DFT results

According to AMSET without the carriers' screening of phonons (r2SCAN's bands fitted to HSE06's, with spin-orbit coupling), orthorhombic Au1 Na2 Sb1 [No. 63] (temperature: 600, bands: hse06, carriers: electrons, doping: 19) has an n-type Seebeck coefficient S (10¹⁹ cm⁻³, 600 K, AMSET) of -296 μV/K, a maximum n-type power factor at 600 K (AMSET) of 19.4 μW/(cm K²), an n-type PF_max at 600 K (AMSET, best axis) of 44.1 μW/(cm K²), an AMSET peak σS² along the most favourable axis divided by σS² along the least favourable axis at equal n-type doping and 600 K of 7.0 and a ZT at optimal n-type doping (T = 600 K, assumed κ$_L$) of 0.68.
At the AMSET without the carriers' screening of phonons (r2SCAN's bands fitted to HSE06's, with spin-orbit coupling) level, pyrite-type magnesium ditelluride [No. 205] (temperature: 600, bands: hse06, carriers: electrons, doping: 19) shows an n-type Seebeck coefficient S (10¹⁹ cm⁻³, 600 K, AMSET) of -394 μV/K.